First-principles data

According to LAK on r2SCAN geometries, a Zn atom (neighbours O at 1.88, 1.91 and 2.03 Å; nearest metal Ga at 3.14 Å; 2.59 Å from the defect) at an O vacancy (charge +2; the missing O was bonded to 2 Ga and 1 Zn; nearest metals Ga at 2.1 Å, Ga at 2.5 Å, Zn at 2.6 Å, Ga at 2.9 Å and Ga at 3.3 Å) in amorphous Ga-Zn oxide (Ga:Zn = 5:1) (remark: such values missed their lab check; a learned potential made the glass; includes a lasting rearrangement of the glass) has a ⁶⁷Zn quadrupolar coupling constant C_Q of 42.8 MHz and a η (EFG) of 0.66.
According to r2SCAN meta-GGA, a Zn atom (bonded to 4 O; 3.83 Å from the defect) at an O vacancy holding one H (charge +1; as H on metal; the missing O was bonded to 3 Ga; nearest metals Ga at 1.8 Å, Ga at 1.9 Å, Ga at 2.5 Å, Zn at 3.4 Å and Zn at 3.6 Å) in amorphous Ga-Zn mixed oxide with a molar Ga-to-Zn ratio of 1:2 (remark: such values missed their lab check; a learned potential made the glass; includes a lasting rearrangement of the glass) has a ⁶⁷Zn quadrupolar coupling constant C_Q of 27.7 MHz and a η (EFG) of 0.81.
At the LAK on r2SCAN geometries level, a Zn atom (bonded to 4 O; 2.36 Å from the defect) at interstitial H (charge -1; as a hydroxyl; nearest metals Zn at 2.4 Å, Zn at 2.9 Å, In at 2.9 Å, Zn at 2.9 Å and In at 3.0 Å) in amorphous In-Zn oxide (In:Zn = 1:3) (remark: such values missed their lab check; a learned potential made the glass; it may ionize in a larger cell; metals trap two of the electrons, and in HSE06 such forms are almost never as stable as charge +1; includes a lasting rearrangement of the glass) shows a ⁶⁷Zn quadrupolar coupling constant C_Q of 14.4 MHz.
According to r2SCAN meta-GGA, a Zn atom (bonded to 4 O; 2.95 Å from the defect) at interstitial H (charge +1; as a hydroxyl; nearest metals Zn at 2.4 Å, Zn at 2.5 Å, Zn at 2.5 Å, In at 2.8 Å and Zn at 2.9 Å) in amorphous In-Zn mixed oxide with a molar In-to-Zn ratio of 2:1 (remark: such values missed their lab check; a learned potential made the glass) has a ⁶⁷Zn quadrupolar coupling constant C_Q of 26.1 MHz and a η (EFG) of 0.29.
At the LAK on r2SCAN geometries level, a Zn atom (bonded to 5 O; 3.71 Å from the defect) at an O vacancy (charge +2; the missing O was bonded to 3 In and 1 Ga; nearest metals Ga at 2.0 Å, In at 2.3 Å, In at 2.4 Å, In at 2.9 Å and In at 3.5 Å) in amorphous indium gallium zinc oxide with an atomic ratio of In:Ga:Zn = 10:1:1 (remark: such values missed their lab check; a learned potential made the glass; includes a lasting rearrangement of the glass) shows a ⁶⁷Zn quadrupolar coupling constant C_Q of 14.1 MHz.
At the r2SCAN meta-GGA level, a Zn atom (bonded to 4 O; to 5 O without the defect; 2.38 Å from the defect) at an O vacancy holding one H (charge +1; as H on metal; the missing O was bonded to 4 Zn; nearest metals Zn at 1.9 Å, Zn at 2.0 Å, Zn at 2.0 Å, Zn at 2.4 Å and Zn at 3.1 Å) in amorphous Ga-Zn oxide (Ga:Zn = 1:5) (remark: such values missed their lab check; a learned potential made the glass) shows a ⁶⁷Zn quadrupolar coupling constant C_Q of 17.3 MHz and a η (EFG) of 0.19.
According to HSE06 on r2SCAN geometries, a Zn atom (bonded to 4 O; 3.19 Å from the defect) at interstitial H (charge -1; as H on metal; nearest metals Zn at 1.8 Å, In at 2.0 Å, Zn at 2.8 Å, Zn at 3.0 Å and In at 3.0 Å) in amorphous In-Zn mixed oxide with a molar In-to-Zn ratio of 1:2 (remark: such values missed their lab check; a learned potential made the glass; usually not the lowest form at this charge) has a ⁶⁷Zn quadrupolar coupling constant C_Q of 18.7 MHz.
According to LAK on r2SCAN geometries, a Zn atom (bonded to 4 O; 3.47 Å from the defect) at an O vacancy holding one H (charge -1; as H on metal; the missing O was bonded to 3 Ga; nearest metals Ga at 1.2 Å, Ga at 1.8 Å, Ga at 2.8 Å, Ga at 2.9 Å and Zn at 3.5 Å) in amorphous Ga-Zn oxide (Ga:Zn = 2:1) (remark: such values missed their lab check; a learned potential made the glass; metals trap two of the electrons) has a ⁶⁷Zn quadrupolar coupling constant C_Q of 25.3 MHz.
According to r2SCAN meta-GGA, a Zn atom (bonded to 4 O; 2.09 Å from the defect) at an O vacancy (charge +2; the missing O was bonded to 4 Zn; nearest metals Zn at 2.1 Å, Zn at 2.4 Å, Zn at 2.5 Å, Zn at 3.1 Å and Zn at 3.2 Å) in amorphous In-Zn mixed oxide with a molar In-to-Zn ratio of 1:5 (remark: such values missed their lab check; a learned potential made the glass; includes a lasting rearrangement of the glass) has a ⁶⁷Zn quadrupolar coupling constant C_Q of 38.8 MHz and a η (EFG) of 0.19.
At the r2SCAN meta-GGA level, a Zn atom (bonded to 4 O at 1.89 to 2.03 Å) in amorphous indium gallium zinc oxide with an atomic ratio of In:Ga:Zn = 1:3:6 (defect-free quenched configuration #6) (remark: such values missed their lab check; a learned potential made the glass) shows a ⁶⁷Zn quadrupolar coupling constant C_Q of 20.2 MHz and a η (EFG) of 0.80.
According to r2SCAN meta-GGA, a Zn atom (bonded to 4 O; 4.00 Å from the defect) at an O vacancy (charge 0; the missing O was bonded to 4 Zn; nearest metals Zn at 1.5 Å, Zn at 1.6 Å, Zn at 1.7 Å, Zn at 2.9 Å and Zn at 3.2 Å) in amorphous indium gallium zinc oxide with an atomic ratio of In:Ga:Zn = 5:1:6 (remark: such values missed their lab check; a learned potential made the glass; the sign means little, as η is near 1) has a ⁶⁷Zn quadrupolar coupling constant C_Q of 21.7 MHz and a η (EFG) of 0.97.
At the LAK on r2SCAN geometries level, a Zn atom (neighbours O at 1.86, 2.02, 2.16 and 2.18 Å; nearest metal Zn at 2.87 Å; 2.42 Å from the defect) at an O vacancy (charge +2; the missing O was bonded to 1 Ga and 2 Zn; nearest metals Zn at 1.9 Å, Ga at 2.4 Å, Zn at 2.4 Å, Ga at 2.7 Å and Zn at 2.8 Å) in amorphous Ga-Zn mixed oxide with a molar Ga-to-Zn ratio of 1:1 (remark: such values missed their lab check; a learned potential made the glass; the sign means little, as η is near 1) shows a ⁶⁷Zn quadrupolar coupling constant C_Q of 39.5 MHz and a η (EFG) of 0.89.
According to r2SCAN meta-GGA, a Zn atom (bonded to 4 O; 3.60 Å from the defect) at interstitial H (charge -1; as H on metal; nearest metals Ga at 1.5 Å, Ga at 2.7 Å, Ga at 2.8 Å, Ga at 3.2 Å and Zn at 3.3 Å) in reduced-density amorphous InGaZnO<sub>4</sub> (ρ = 5.53 g cm⁻³) (remark: such values missed their lab check; a learned potential made the glass; usually not the lowest form at this charge; includes a lasting rearrangement of the glass) has a ⁶⁷Zn quadrupolar coupling constant C_Q of -11.7 MHz and a η (EFG) of 0.59.
At the LAK on r2SCAN geometries level, a Zn atom (bonded to 4 O; 3.43 Å from the defect) at an O vacancy with one H 2.1 Å away (charge -1; as H on metal; the missing O was bonded to 2 Ga and 1 Zn; the metals nearest to the vacant site are Ga at 1.4 Å, Ga at 1.4 Å, Zn at 2.1 Å, In at 3.1 Å and Zn at 3.1 Å) in amorphous indium gallium zinc oxide with an atomic ratio of In:Ga:Zn = 1:1:2 (remark: such values missed their lab check; a learned potential made the glass; metals trap two of the electrons, and in HSE06 such forms are almost never as stable as charge +1) shows a ⁶⁷Zn quadrupolar coupling constant C_Q of -16.8 MHz.
According to HSE06 on r2SCAN geometries, a Zn atom (bonded to 3 O; to 4 O without the defect; 1.73 Å from the defect) at an O vacancy (charge 0; the missing O was bonded to 1 In and 2 Zn; nearest metals Zn at 1.6 Å, Zn at 1.7 Å, In at 1.8 Å, Zn at 2.8 Å and In at 3.0 Å) in amorphous In-Ga-Zn oxide (In:Ga:Zn = 1:1:4) (remark: such values missed their lab check; a learned potential made the glass; the sign means little, as η is near 1) has a ⁶⁷Zn quadrupolar coupling constant C_Q of 9.8 MHz.
According to HSE06 on r2SCAN geometries, a Zn atom (bonded to 5 O; 3.92 Å from the defect) at an O vacancy with one H 2.1 Å away (charge -1; as H on metal; the missing O was bonded to 1 In and 3 Zn; the metals nearest to the vacant site are Zn at 1.6 Å, Zn at 1.9 Å, In at 2.0 Å, Zn at 2.7 Å and Zn at 3.3 Å) in amorphous In-Ga-Zn oxide (In:Ga:Zn = 3:1:1) (remark: such values missed their lab check; a learned potential made the glass; it may ionize in a larger cell; metals trap two of the electrons, and in HSE06 such forms are almost never as stable as charge +1; the sign means little, as η is near 1) has a ⁶⁷Zn quadrupolar coupling constant C_Q of -7.0 MHz.
According to HSE06 on r2SCAN geometries, a Zn atom (bonded to 4 O; 3.00 Å from the defect) (the lower in coupling of 2 such) at interstitial H (charge -1; as a hydroxyl; nearest metals In at 2.5 Å, In at 2.5 Å, Zn at 2.9 Å, In at 2.9 Å and Zn at 3.0 Å) in amorphous indium gallium zinc oxide with an atomic ratio of In:Ga:Zn = 2:1:3 (remark: such values missed their lab check; a learned potential made the glass; metals trap two of the electrons, and in HSE06 such forms are almost never as stable as charge +1; includes a lasting rearrangement of the glass) has a ⁶⁷Zn quadrupolar coupling constant C_Q of -16.2 MHz.
According to LAK on r2SCAN geometries, a Zn atom (bonded to 4 O; 3.58 Å from the defect) at an O vacancy holding one H (charge +1; as H on metal; the missing O was bonded to 1 In, 1 Ga and 1 Zn; nearest metals Ga at 1.9 Å, In at 2.1 Å, Zn at 2.2 Å, Ga at 3.5 Å and Zn at 3.6 Å) in amorphous indium gallium zinc oxide with an atomic ratio of In:Ga:Zn = 1:4:1 (remark: such values missed their lab check; a learned potential made the glass; the sign means little, as η is near 1) has a ⁶⁷Zn quadrupolar coupling constant C_Q of -22.0 MHz.